DFT (PBE) predicts that β-CsPbI3 (biaxially strained by -1% in the (001) plane) has a (001) out-of-plane strain of 0.494 %.
DFT (PBEsol) gives YFeO3 (P6_3/mmc) (FM) a magnetic moment per atom of 0.79 Bohr magnetons per atom.
PET-OMAD-S (machine-learned potential) gives rock-salt SnAs (Fm-3m) an isotropic shear modulus μ (Hill approximation) of 29.37 GPa, a Young's modulus (Voigt–Reuss–Hill average) of 77.20 GPa, a C11 of 134.7 GPa, a C12 of 36.55 GPa, a C44 of 20.56 GPa and a Voigt-Reuss-Hill Poisson ratio ν_VRH of 0.314.
DFT (PBEsol) predicts that PtNiGeSi (Pmc21) (-0.5% biaxial strain in the (001) plane) has an average DOS within approximately ±0.2 eV of the Fermi level of 0.249 states/eV per atom, a strain-induced change in total energy of 0.537 meV per atom and an average of the two in-plane principal stresses (tension taken as positive) of -1.289 GPa.
DFT (PBEsol) predicts that Ga5AlP6 (P3m1) (+1% uniaxial deformation along [1-100], cell otherwise fixed) has an effective mass of electrons of 0.17 m₀.
DFT (PBE) predicts that Pt2NiGe2 (Amm2) (+1% uniaxial strain along [100], other dimensions held) has a mean nearest-neighbour distance of 2.512 Å, a d_min(Ge–first shell) of 2.467 Å and a maximum distance from Ge to its first-shell neighbors of 2.738 Å.
DFT (PBE) predicts that a freestanding sheet of NiCoSeTe (remark: doubtful) has a work function φ of 4.37 eV.
DFT (PBEsol) predicts that spinel Co3S4 (uniaxial strain ε = -0.75% along [001]) has a volumetric mass density of 5.305 g/cm^3, a mean nearest-neighbour distance of 2.127 Å, a d_min(Co–first shell) of 2.089 Å, a maximum distance from Co to its first-shell neighbors of 2.225 Å and a mean lateral strain ε_lat of 0.255 %. Experiment gives unstrained Co3S4 (linnaeite, spinel type, Fd-3m) a density of 4.8772 g/cm³ (298 K, X-ray diffraction).
DFT (PBEsol) predicts that SnSi3CGe3 (Amm2) (uniaxial strain ε = -1% along [010]) has an a-axis length of 3.662 Å, a b of 8.136 Å, a unit-cell parameter c of 9.854 Å, a volumetric mass density of 4.897 g/cm^3, a mean nearest-neighbour distance of 2.224 Å and a d_min(Ge–first shell) of 2.391 Å.
rVV10 predicts that TaSiGe2 (P-4m2) has a formation energy of 0.66 eV per atom.
r2SCAN meta-GGA gives Ta2NbSi6 (C222) (biaxially strained by +1.5% in the (001) plane) an average DOS within approximately ±0.2 eV of the Fermi level of 0.322 states/eV per atom, a strain-induced change in total energy of 8.243 meV per atom and an average of the two in-plane principal stresses (tension taken as positive) of 5.969 GPa.
rSCAN gives HfSnO4 (Cmmm) (uniaxial strain ε = -1% along [010]) a directional harmonic mean hole mass ⟨1/mh*⟩⁻¹ of 1.673 m₀.